First-principles data

With HSE06 ΔSCF on r2SCAN+rVV10 geometries, we obtain for a surface Zr atom (bonded to 6 O, and to N of the adsorbate; 0.9 Å below the adsorbate-free surface's top heavy atom; one of 2 alike) beside intact adsorbed Ti(NMe2)4 on clean m-ZrO₂(-111) (coverage 0.75 per nm²) (remark: its lab check passed, but had no case like this; less sure for a transition metal in a compound) a Zr 3d5/2 core-level shift with respect to the substrate line of -0.32 eV.